Simulation summary

Crystal, Symmetry, System, Theory, Remark, Result
LiSb2, Fm-3m, (210) surface, r2SCAN+rVV10, perhaps lowered by a distortion, γ_surf 0.4 J/m²
(201)-oriented orthorhombic Ho2Al surface, Pnma, -, r²SCAN, -, γ_surf 1.3 J/m²
orthorhombic NaInSn3Ge2, P21212, "temperature: 300, bands: hse06, carriers: electrons, doping: 19", strained cells' stresses (r2SCAN), -, longitudinal elastic modulus (AMSET input) 75 GPa
(111)-oriented monoclinic CuAuO2 surface, P21/c, -, r2SCAN+U, -, work function φ 6.0 eV
Li3Pt4Ge, Im-3m, spin-orbit: if heavy, "Ziman's formula (on r2SCAN's electron-phonon coupling, with PBEsol's spin-orbit correction)", -, "phonon-limited TCR at 300 K (r2SCAN, including any SOC correction) 0.361 % per K"
monoclinic Ti2Sn8O5, P21, "gap: HSE06, wavelength: 365, period: 100, width: 30, height: 150", "Meep, on r2SCAN", -, polarization extinction ratio (PER) of the wire grid at 365 nm 38.4 dB; TM transmittance of the wire-grid polarizer at 365 nm 63 %
orthorhombic Sc6Ti2O13, Amm2, -, DFT-LDA, -, compression modulus 167 GPa
tetragonal Al2SnS4, I4, -, r²SCAN, -, net magnetic moment μ 0.0 μ_B/atom
orthorhombic GeSi7C8, Pmm2, -, r²SCAN, -, G-modulus 197 GPa; Young's modulus 457 GPa
zinc blende beryllium selenide, F-43m, temperature: 300, Boltzmann equation in r2SCAN+rVV10, -, "Tr(κ_L)/3 at 300 K from DFT (r2SCAN) and the Boltzmann transport equation 105.32 W/(m K); lowest directional κ_L at 300 K (r2SCAN, phonon BTE) 105.32 W/(m K); r2SCAN Boltzmann-transport lattice thermal conductivity anisotropy (highest/lowest direction) at 300 K 1.00; mean relative phonon linewidth at 300 K (dispersion-corrected r2SCAN) 0.2 %; coherence fraction κ_C/(κ_P + κ_C) at 300 K from r2SCAN BTE calculations 0.35 %"
trigonal AlSi2C2N, P3m1, -, r2SCAN+rVV10, -, cell volume per atom 10 A^3/atom
orthorhombic Al2SnO5, Cmcm, -, TASK, -, calculated offset of the lowest direct gap above the band gap from the TASK meta-GGA 0.07 eV
tetragonal indium monotelluride, -, -, r²SCAN, -, net magnetic moment μ 0.0 μ_B/atom
Na4Au2O, I4/mmm, -, r²SCAN, -, compression modulus 50 GPa
orthorhombic aluminum arsenate (AlAsO4), Cmmm, -, r²SCAN, -, r2SCAN full-QHA average linear CTE at 300 K 6.2 ppm/K; percentage of the positive CTE contribution offset by negative-Grüneisen modes at 300 K (r2SCAN) 0.00 %; r2SCAN lattice thermal conductivity to linear CTE ratio κ_L/α at 300 K 8.19 MW/m
orthorhombic CePd6O8, Cmmm, -, HSE, -, calculated minimum direct band gap 0.68 eV